Calculated properties

A substitutional beryllium impurity at the aluminum site (BeAl) in zincblende AlAs [F-43m, cubic] (defects of charge -1, ignoring scattering from mobile carriers) was studied in HSE06 (partly with r2SCAN force constants) + T-matrix and Boltzmann transport (remark: the same calculation in r2SCAN missed its lab check on dopants that give free carriers; the defect's scattering is probably a little low), where its defect density required to reduce the lattice thermal conductivity by 10% at 300 K equals 2.8e+19 cm⁻³ and its defect density required to reduce the lattice thermal conductivity by 50% at 300 K equals 4.8e+20 cm⁻³. Within PBEsol (partly with r2SCAN force constants) + T-matrix and Boltzmann transport, the zinc interstitial (Zn_i) in cubic BAs (defects of charge +2, ignoring scattering from mobile carriers) (remark: the same calculation in r2SCAN missed its lab check on dopants that give free carriers) is found to have a defect density required to reduce the lattice thermal conductivity by 10% at 300 K of 4.2e+17 cm⁻³ and a defect density required to reduce the lattice thermal conductivity by 50% at 300 K of 4.6e+18 cm⁻³. Within HSE06 (partly with r2SCAN force constants) + T-matrix and Boltzmann transport, Zr on Ga's site in zinc-blende GaAs [F-43m] (charge +1, no free-carrier scattering) (remark: the same calculation in r2SCAN missed its lab check on dopants that give free carriers; the defect's scattering is probably a little low; from a small supercell, whose images affect the defect strongly) is found to have a defect density required to reduce the lattice thermal conductivity by 10% at 300 K of 7.8e+18 cm⁻³ and a defect density required to reduce the lattice thermal conductivity by 50% at 300 K of 1.3e+20 cm⁻³. The boron interstitial (B_i) in 4H-SiC [P6_3mc, hexagonal] (polytype 4H, defect charge +3, excl. free-carrier scattering, directional avg.) was studied in HSE06 (partly with r2SCAN force constants) + T-matrix and Boltzmann transport (remark: the same calculation in r2SCAN missed its lab check on dopants that give free carriers; the defect's scattering is probably a little low; from a small supercell, whose images affect the defect strongly), where its defect density required to reduce the lattice thermal conductivity by 10% at 300 K equals 1.7e+19 cm⁻³ and its defect density required to reduce the lattice thermal conductivity by 50% at 300 K equals 5.5e+20 cm⁻³. Within r2SCAN + T-matrix and Boltzmann transport, a beryllium substitutional (BeGe) in Ge-I (defects of charge -2, ignoring scattering from mobile carriers) (remark: this method missed its lab check on dopants that give free carriers) is found to have a defect density required to reduce the lattice thermal conductivity by 10% at 300 K of 3.4e+19 cm⁻³ and a defect density required to reduce the lattice thermal conductivity by 50% at 300 K of 5.1e+20 cm⁻³. Within PBEsol (partly with r2SCAN force constants) + T-matrix and Boltzmann transport, the hydrogen interstitial (H_i) in tetragonal rutile SnO2 (+1 charge state, excluding phonon scattering by free carriers, isotropic average) (remark: the same calculation in r2SCAN missed its lab check on dopants that give free carriers; the defect's scattering is probably a little low) is found to have a defect density required to reduce the lattice thermal conductivity by 10% at 300 K of 8e+19 cm⁻³. A substitutional carbon impurity at the hafnium site (CHf) in monoclinic HfO2 [P2_1/c, monoclinic] (q = -4, C relaxed off-site to a vacancy–interstitial-like geometry, no electron–phonon scattering, isotropic average) was studied in r2SCAN + T-matrix and Boltzmann transport (remark: this method missed its lab check on dopants that give free carriers; the defect's scattering is probably a little low; the host's anharmonic force constants fit less well than usual), where its defect density required to reduce the lattice thermal conductivity by 10% at 300 K equals 1.6e+19 cm⁻³ and its defect density required to reduce the lattice thermal conductivity by 50% at 300 K equals 2.3e+20 cm⁻³. Within PBEsol (partly with r2SCAN force constants) + T-matrix and Boltzmann transport, a substitutional lanthanum impurity at the gallium site (LaGa) in hexagonal GaN (neutral defect, directionally averaged) (remark: the same calculation in r2SCAN missed its lab check; from a small supercell, whose images affect the defect strongly) is found to have a defect density required to reduce the lattice thermal conductivity by 10% at 300 K of 2.5e+18 cm⁻³ and a defect density required to reduce the lattice thermal conductivity by 50% at 300 K of 5.3e+19 cm⁻³. An indium substitutional (InC) in cubic diamond (C) (net charge: +1, unpaired electrons: 2, free-carrier scattering omitted) was studied in HSE06 (partly with r2SCAN force constants) + T-matrix and Boltzmann transport (remark: the same calculation in r2SCAN missed its lab check on dopants that give free carriers; leaves out scattering by the defect's spin or reorientation; rough, as its spin state depends on the k-points), where its defect density required to reduce the lattice thermal conductivity by 10% at 300 K equals 6.8e+17 cm⁻³ and its defect density required to reduce the lattice thermal conductivity by 50% at 300 K equals 1.1e+19 cm⁻³. Within HSE06 (partly with r2SCAN force constants) + T-matrix and Boltzmann transport, a substitutional oxygen impurity at the phosphorus site (OP) in zincblende BP (defects of charge +1, ignoring scattering from mobile carriers) (remark: the same calculation in r2SCAN missed its lab check on dopants that give free carriers) is found to have a defect density required to reduce the lattice thermal conductivity by 10% at 300 K of 5e+18 cm⁻³ and a defect density required to reduce the lattice thermal conductivity by 50% at 300 K of 6.6e+19 cm⁻³. Within r2SCAN + T-matrix and Boltzmann transport, a substitutional barium impurity at the aluminum site (BaAl) in wurtzite AlN (-1 charge state, excluding phonon scattering by free carriers, isotropic average) (remark: this method missed its lab check on dopants that give free carriers; the defect's scattering is probably a little low) is found to have a defect density required to reduce the lattice thermal conductivity by 10% at 300 K of 1.5e+18 cm⁻³ and a defect density required to reduce the lattice thermal conductivity by 50% at 300 K of 3.1e+19 cm⁻³. Within r2SCAN + T-matrix and Boltzmann transport, a substitutional titanium impurity at the aluminum site (TiAl) in B3 AlP (defects of charge +1, ignoring scattering from mobile carriers) (remark: this method missed its lab check on dopants that give free carriers; the defect's scattering is probably a little low) is found to have a defect density required to reduce the lattice thermal conductivity by 10% at 300 K of 1e+19 cm⁻³ and a defect density required to reduce the lattice thermal conductivity by 50% at 300 K of 1.4e+20 cm⁻³. A substitutional gallium impurity at the magnesium site (GaMg) in B1 MgO (defects of charge +1, ignoring scattering from mobile carriers) was studied in HSE06 (partly with r2SCAN force constants) + T-matrix and Boltzmann transport (remark: the same calculation in r2SCAN missed its lab check on dopants that give free carriers; the defect's scattering is probably a little low), where its defect density required to reduce the lattice thermal conductivity by 10% at 300 K equals 4.5e+19 cm⁻³ and its defect density required to reduce the lattice thermal conductivity by 50% at 300 K equals 7.9e+20 cm⁻³. A substitutional magnesium impurity at the germanium site (MgGe) in zincblende Ge0.5Si0.5 [F-43m, cubic] (ordered structure, -2 charge state, electron-phonon scattering neglected) was studied in r2SCAN + T-matrix and Boltzmann transport (remark: this method missed its lab check on dopants that give free carriers; the change in the bonds probably reaches beyond the atoms calculated; the real, disordered material conducts heat much less well), where its defect density required to reduce the lattice thermal conductivity by 10% at 300 K equals 4.3e+18 cm⁻³ and its defect density required to reduce the lattice thermal conductivity by 50% at 300 K equals 5.9e+19 cm⁻³. Interstitial Na in alpha-Al2O3 [R-3c] (charge +1, no free-carrier scattering, averaged over directions) was studied in r2SCAN + T-matrix and Boltzmann transport (remark: this method missed its lab check on dopants that give free carriers; the defect's scattering is probably a little low), where its defect density required to reduce the lattice thermal conductivity by 10% at 300 K equals 6.6e+19 cm⁻³. Within PBEsol (partly with r2SCAN force constants) + T-matrix and Boltzmann transport, a vacancy on O's site in ZnInGaO4 [R3m] (ordered model, (3 Ga + 1 Zn)-coordinated O site, charge +2, no free-carrier scattering, averaged over directions) (remark: the same calculation in r2SCAN missed its lab check on dopants that give free carriers; the defect's scattering is probably a little low; the change in the bonds probably reaches beyond the atoms calculated; the real, disordered material conducts heat much less well; a lower structure may have been missed; this charge state may not be the stable one) is found to have a defect density required to reduce the lattice thermal conductivity by 10% at 300 K of 3.9e+19 cm⁻³ and a defect density required to reduce the lattice thermal conductivity by 50% at 300 K of 6.9e+20 cm⁻³. The nitrogen monovacancy (V_N) in beta-Si3N4 (direction-averaged, N site (Wyckoff 6h), net charge +1, excl. carrier scattering of phonons) was studied in HSE06 (partly with r2SCAN force constants) + T-matrix and Boltzmann transport (remark: the same calculation in r2SCAN missed its lab check on dopants that give free carriers; the defect's scattering is probably a little low; this method makes the pure crystal's conductivity far too high; a defect's relative effect may be much too large; a lower structure may have been missed; this charge state may not be the stable one), where its defect density required to reduce the lattice thermal conductivity by 10% at 300 K equals 4.1e+18 cm⁻³ and its defect density required to reduce the lattice thermal conductivity by 50% at 300 K equals 6.1e+19 cm⁻³. N on P's site in zinc-blende InP [F-43m] (neutral) was studied in PBEsol (partly with r2SCAN force constants) + T-matrix and Boltzmann transport (remark: the same calculation in r2SCAN missed its lab check), where its defect density required to reduce the lattice thermal conductivity by 10% at 300 K equals 1.5e+19 cm⁻³ and its defect density required to reduce the lattice thermal conductivity by 50% at 300 K equals 2.6e+20 cm⁻³. A substitutional antimony impurity at the gallium site (SbGa) in corundum-type Ga2O3 (neutral defect, directionally averaged) was studied in HSE06 (partly with r2SCAN force constants) + T-matrix and Boltzmann transport (remark: the same calculation in r2SCAN missed its lab check), where its defect density required to reduce the lattice thermal conductivity by 10% at 300 K equals 6e+19 cm⁻³. Ca on Zn's site in wurtzite ZnO [P63mc] (neutral, averaged over directions) was studied in HSE06 (partly with r2SCAN force constants) + T-matrix and Boltzmann transport (remark: the same calculation in r2SCAN missed its lab check), where its defect density required to reduce the lattice thermal conductivity by 10% at 300 K equals 4.3e+19 cm⁻³ and its defect density required to reduce the lattice thermal conductivity by 50% at 300 K equals 7e+20 cm⁻³. A substitutional vanadium impurity at the gallium site in cubic GaP (neutral defect with 2 unpaired electrons) was studied in HSE06 (partly with r2SCAN force constants) + T-matrix and Boltzmann transport (remark: the same calculation in r2SCAN missed its lab check; leaves out scattering by the defect's spin or reorientation; from a small supercell, whose images affect the defect strongly), where its defect density required to reduce the lattice thermal conductivity by 10% at 300 K equals 1.4e+19 cm⁻³ and its defect density required to reduce the lattice thermal conductivity by 50% at 300 K equals 1.9e+20 cm⁻³. A substitutional silicon impurity at the nitrogen site (SiN) in cubic BN (defects of charge -1, ignoring scattering from mobile carriers) was studied in PBEsol (partly with r2SCAN force constants) + T-matrix and Boltzmann transport (remark: the same calculation in r2SCAN missed its lab check on dopants that give free carriers; the defect's scattering is probably a little low), where its defect density required to reduce the lattice thermal conductivity by 10% at 300 K equals 7.4e+18 cm⁻³ and its defect density required to reduce the lattice thermal conductivity by 50% at 300 K equals 1.5e+20 cm⁻³.